Simulation summary

Formula, Symmetry, System, Functional, Remark, Result, experiment
VTaNbC3, P3m1, -, PBE, -, enthalpy of formation -0.56 eV per atom, -
Ga5AlAs6, C222, -, PBE, -, CBM effective mass 0.03 m_0, -
ScCuS2, P3m1, "ε_[0001] = -2.4%, uniaxial", PBEsol, -, lattice parameter along the a axis 3.728 Å; length of lattice vector c 5.775 Å; density 4.125 g/cm3; average distance from each atom to its closest neighbor 2.311 Å; shortest S–neighbor distance in the first coordination shell 2.228 Å; largest S–ligand distance in the first coordination shell 2.520 Å, "unstrained ScCuS2 (trigonal, P3m1): a = 3.729, c = 6.099 Å"
IrNiSi2, Pmm2, +1% biaxial strain in the (001) plane, PBEsol, -, computed bandgap energy 0.00 eV, -
SbAgSn2Al2, P-6m2, in the unit cell of SbAgSn2In2, SCAN, "doubtful: the k-mesh, or the interpolation on it, may be too coarse", average DOS within approximately ±0.2 eV of the Fermi level 0.374 states/eV per atom, -
ordered In0.5Ga0.5S, P-6m2, ε_biax = +3% in the (0001) plane, PBE+D3(BJ), -, lattice parameter along the a axis 3.839 Å; length of lattice vector c 15.55 Å; density 4.161 g/cm3; average distance from each atom to its closest neighbor 2.470 Å; shortest In–neighbor distance in the first coordination shell 2.524 Å; largest In–ligand distance in the first coordination shell 2.794 Å, -
LaScAl2O6, P4/mmm, at 20 GPa, PBE, -, CBM effective mass 0.73 m_0, -
SnSi5C6, P3m1, "(0001) in-plane biaxial strain of -4.5%, no out-of-plane cell relaxation", PBE, -, "E_strain 83.04 meV/atom; average in-plane normal stress (+ tensile, − compressive) -28.41 GPa", -